Calculated properties

Crystal  Case  Functional  Remark  Result
regular Si–O bond, near-interface, SiO$_2$ on Si$_{0.5}$Ge$_{0.5}$(001), strained to Si  0.8 Å into the amorphous SiO2 from interface 1, total charge 0, reaction: among the atoms of Si-O + H2O, a step that breaks O-H and forms Si-O, Si-O and O-H  DFT-r2SCAN  one path at one site in one model; not checked against measurements  energy of the initial state with respect to the neutral site plus free H$_2$O -0.28 eV; energy of the final state with respect to the neutral site plus free H$_2$O 1.07 eV
an O vacancy near the interface of amorphous Al2O3 on amorphous SiO2  6.1 Å into the amorphous SiO2 from interface 1, total charge 0, reaction: among the atoms of Si-Si + H2O, a step that breaks O-H and forms Si-H  r2SCAN+rVV10  one path at one site in one model; may include a change elsewhere in the stack; the start is hardly a minimum; not checked against measurements  energy of the initial state with respect to the neutral site plus free H$_2$O -0.68 eV